First-principles data

Q: What does PBEsol ΔSCF on r²SCAN+rVV10 geometries give for a surface O atom (bonded to H and 2 Hf, and to Hf of the adsorbate; 0.5 Å below the adsorbate-free surface's top heavy atom) beside reacted HfI4 (split into HfI3 (on Hf and O) and I (on Hf)) on hydroxylated monoclinic HfO2 (-111) facet with 2.3 terminal OH and 2.3 μ-OH groups per nm² (adsorbed at a surface density of 0.76 × 10¹⁴ per cm²) (remark: its lab check passed, but had no case like this; other products may be lower)?
A: The core-level O 1s binding energy (from the vacuum level of the adsorbate-free surface, calibrated to one measured line) is 537.40 eV and the core-level O 1s binding-energy shift (relative to the substrate's own line) is 2.05 eV.

Task: estimate the r²SCAN ΔSCF on r²SCAN+rVV10 geometries result for an O atom (in CH2O; bonded to C, and to Si of the surface; accepting an H bond from O) of reacted HCHO (turned into CH3O2 (with OH from the slab, on Si)) on α-quartz SiO2(0001) with 9.7 geminal silanols per nm² (coverage 0.70 per nm²) (remark: its lab check passed, but had no case like this; other products may be lower).
Answer: core-level O 1s binding energy (from the vacuum level of the adsorbate-free surface, calibrated to one measured line) 538.25 eV, core-level O 1s binding-energy shift (relative to the substrate's own line) 0.24 eV, initial-state part of the O 1s shift (relative to the substrate's own line) 0.20 eV and final-state (screening) part of the O 1s shift (relative to the substrate's own line) 0.04 eV

Q: What does HSE06 ΔSCF on r²SCAN+rVV10 geometries give for a surface O atom (bonded to 2 Al, and to Si of the adsorbate; accepting an H bond from O; 0.1 Å above the adsorbate-free surface's top heavy atom) beside the adsorbed product of the step O-H* + SiH2(NEt2)2 → O-SiH2(NEt2)* + HNEt2 on hydroxylated α-Al2O3(0001) slab carrying 15.3 bridging OH groups per square nanometer of surface (adsorbed at a surface density of 0.73 × 10¹⁴ per cm²) (remark: its lab check passed, but had no case like this; the product may have lower forms)?
A: The core-level O 1s binding energy (from the vacuum level of the adsorbate-free surface, calibrated to one measured line) is 535.08 eV and the core-level O 1s binding-energy shift (relative to the substrate's own line) is 0.92 eV.

Task: estimate the PBEsol ΔSCF on r²SCAN+rVV10 geometries result for a surface O atom (bonded to Zn and Ga, and to Ti of the adsorbate; 0.6 Å below the adsorbate-free surface's top heavy atom) beside the adsorbed product of the step O-H* + Ti(NMe2)4 → O-Ti(NMe2)3* + HNMe2 on amorphous InGaZnO4 with a surface OH density of 6.9 nm⁻² (adsorbed at a surface density of 0.86 × 10¹⁴ per cm²) (remark: its lab check passed, but had no case like this; one small patch, and a learned potential made the glass; the surface is metastable, as it has a lower form; the product may have lower forms).
Answer: core-level O 1s binding energy (from the vacuum level of the adsorbate-free surface, calibrated to one measured line) 534.58 eV and core-level O 1s binding-energy shift (relative to the substrate's own line) -0.07 eV

Task: estimate the PBEsol ΔSCF on HSE06 geometries result for the mean line of the regular O atoms inside the amorphous SiO2 in a stack of amorphous SiO2/amorphous InGaZnO4 heterostructure (remark: one small model of the interface; includes this model's interface dipole).
Answer: core-level O 1s binding energy (from the valence band maximum of amorphous InGaZnO4, calibrated to one measured line) 530.57 eV

Q: What does HSE06 ΔSCF on r²SCAN+rVV10 geometries give for an O atom (in C2F3O2; bonded to C) of reacted CF3COOH (split into C2F3O2 (on Si) and H (on N)) on amorphous Si3N4 with 4.3 NH2 and 4.3 NH per nm² (coverage 0.86 per nm²) (remark: its lab check passed, but had no case like this; one small patch, and a learned potential made the glass; the surface is metastable, as it has a lower form; other products may be lower; less sure, as electrons probably drifted into a level that the hole pulls down)?
A: The core-level O 1s binding energy (from the vacuum level of the adsorbate-free surface, calibrated to one measured line) is 537.11 eV.

Q: What does PBEsol ΔSCF on r²SCAN geometries give for an O atom (bonded to 2 Zr at 2.08 to 2.28 Å and 2 Hf at 2.16 to 2.21 Å; 2.4 Å from the defect's centre; 4.1 Å into the orthorhombic Hf0.5Zr0.5O2 from the electrode's outer plane that the polarization points away from) at an O vacancy (3.8 Å into the orthorhombic Hf0.5Zr0.5O2 from the electrode's outer plane that the polarization points away from) in a stack of orthorhombic Hf0.5Zr0.5O2 thin film between (111)-oriented TiN electrodes, with 5.6 additional oxygen atoms per square nanometer (remark: atoms' shifts narrowly missed their lab check; one small model of the interface; the oxide has a head-to-head domain wall; the oxide's binding energies are probably too high)?
A: The core-level O 1s binding energy (from the Fermi level, calibrated to one measured line) is 531.81 eV.

Q: What does PBEsol ΔSCF on r²SCAN+rVV10 geometries give for an O atom (bonded to O, and to Al and Ni of the surface; one of 2 alike) of intact adsorbed O3 on bare (110) face of NiAl (adsorbed at a surface density of 1.08 × 10¹⁴ per cm²) (remark: its lab check passed, but had no case like this; at best metastable, as a reacted form is lower)?
A: The core-level O 1s binding energy (from the Fermi level, calibrated to one measured line) is 531.61 eV.

Task: estimate the PBEsol ΔSCF on r²SCAN geometries result for an O atom (bonded to 3 Hf at 2.00 to 2.12 Å; 4.4 Å into the monoclinic HfO2(010) from the electrode's outer plane) in a stack of m-phase HfO2(010) film between TiN(001) contacts with 7.5 added oxygen atoms per square nanometer (remark: atoms' shifts narrowly missed their lab check; one small model of the interface; the oxide's binding energies are probably too high).
Answer: core-level O 1s binding energy (from the Fermi level, calibrated to one measured line) 530.42 eV

Q: What does r²SCAN ΔSCF on r²SCAN+rVV10 geometries give for an O atom (bonded to C, and to 2 Mo of the surface) of intact adsorbed tBuCOOH on p(2×1)-O/Mo(110) (0.5 ML, threefold hollow) (adsorbed at a surface density of 0.89 × 10¹⁴ per cm²) (remark: its lab check passed, but had no case like this)?
A: The core-level O 1s binding energy (from the Fermi level, calibrated to one measured line) is 532.68 eV.

Q: What does HSE06 ΔSCF on r²SCAN+rVV10 geometries give for an O atom (in C5H3F6O2; bonded to H and C; donating an H bond to O) of reacted hexafluoroacetylacetone (enol) (turned into C5H3F6O2 (with H from the slab, on Si)) on Si(111), with one H on each top Si atom (coverage 0.87 per nm²) (remark: its lab check passed, but had no case like this; other products may be lower)?
A: The core-level O 1s binding energy (from the vacuum level of the adsorbate-free surface, calibrated to one measured line) is 538.17 eV.

Q: What does PBEsol ΔSCF on r²SCAN+rVV10 geometries give for a surface O atom (bonded to Ge, and to Hf of the adsorbate; 0.1 Å above the adsorbate-free surface's top heavy atom) beside the adsorbed product of the step O-H* + HfCl4 → O-HfCl3* + HCl on OH/H-terminated Ge(100)-(2×1) (one of each per dimer, all OH on the same side of the dimer row) (adsorbed at a surface density of 0.78 × 10¹⁴ per cm²) (remark: its lab check passed, but had no case like this; the product may have lower forms)?
A: The core-level O 1s binding energy (from the vacuum level of the adsorbate-free surface, calibrated to one measured line) is 535.21 eV.

Task: estimate the RPBE ΔSCF on r²SCAN+rVV10 geometries result for an O atom (in CO; bonded to C, and to W of the surface) of the adsorbed product of the step CoCp(CO)2 → Co(C5H5)(CO)* + CO* on bare W(110) (coverage 0.88 per nm²) (remark: its lab check passed, but had no case like this; the product may have lower forms).
Answer: core-level O 1s binding energy (from the Fermi level, calibrated to one measured line) 531.01 eV

Task: estimate the LAK ΔSCF on r²SCAN geometries result for an O atom (bonded to 3 Hf at 2.04 to 2.33 Å and 1 W at 2.06 Å; 2.1 Å into the monoclinic HfO2(010) from the electrode's outer plane) in a stack of monoclinic HfO2(010) between W(110) electrodes (remark: atoms' shifts narrowly missed their lab check; one small model of the interface; the oxide's binding energies are probably too high).
Answer: core-level O 1s binding energy (from the Fermi level, calibrated to one measured line) 530.58 eV

Q: What does r²SCAN ΔSCF on r²SCAN+rVV10 geometries give for an O atom (in Cl2HHfO; bonded to H and Hf, and to Zr of the surface) of the adsorbed product of the step O-HfCl3* + H2O → O-HfCl2(OH)* + HCl (earlier: HfCl4 binds at O-H and loses Cl as HCl) on monoclinic ZrO2(-111) hydroxylated to 4.5 bridged OH groups/nm² (adsorbed at a surface density of 0.75 × 10¹⁴ per cm²) (remark: its lab check passed, but had no case like this; the product may have lower forms)?
A: The core-level O 1s binding energy (from the vacuum level of the adsorbate-free surface, calibrated to one measured line) is 535.95 eV, the core-level O 1s binding-energy shift (relative to the substrate's own line) is 1.29 eV, the initial-state part of the O 1s shift (relative to the substrate's own line) is 0.22 eV and the final-state (screening) part of the O 1s shift (relative to the substrate's own line) is 1.07 eV.

Q: What does PBEsol ΔSCF on r²SCAN+rVV10 geometries give for a surface O atom (bonded to 2 Ru, and to Ti of the adsorbate; 0.5 Å above the adsorbate-free surface's top heavy atom) beside intact adsorbed TiI4 on Ru(0001), with a quarter layer of O in hcp hollows (2×2) (coverage 0.99 per nm²) (remark: its lab check passed, but had no case like this; partly dissociated, with a bond stretched by over 18%; at best metastable, as a reacted form is lower; a bond of the surface opens)?
A: The core-level O 1s binding energy (from the Fermi level, calibrated to one measured line) is 530.37 eV.

Task: estimate the RPBE ΔSCF on r²SCAN+rVV10 geometries result for an O atom (bonded to C and Al, and to Ir of the surface) of intact adsorbed AlMe2(OiPr) on Ir(111), with a quarter layer of O in fcc hollows (2×2) (coverage 0.98 per nm²) (remark: its lab check passed, but had no case like this; at best metastable, as a reacted form is lower).
Answer: core-level O 1s binding energy (from the Fermi level, calibrated to one measured line) 530.63 eV

Task: estimate the RPBE ΔSCF on r²SCAN+rVV10 geometries result for an O atom (bonded to H and C, and to Ta of the surface) of intact adsorbed iPrOH on adsorbate-free cubic-phase TaN(100) with structural distortion (adsorbed at a surface density of 0.65 × 10¹⁴ per cm²) (remark: its lab check passed, but had no case like this; the thin slab distorts; the surface is metastable, as it has a lower form; the slab is probably too thin, so it may be 0.4 eV off).
Answer: core-level O 1s binding energy (from the Fermi level, calibrated to one measured line) 534.30 eV

Task: estimate the r²SCAN ΔSCF on r²SCAN+rVV10 geometries result for an O atom (in OH; bonded to H, and to 3 Cu of the surface) of reacted HO2 (split into OH (on Cu) and O (on Cu)) on clean Cu(111) surface (adsorbed at a surface density of 1.14 × 10¹⁴ per cm²) (remark: other products may be lower).
Answer: core-level O 1s binding energy (from the Fermi level, calibrated to one measured line) 531.16 eV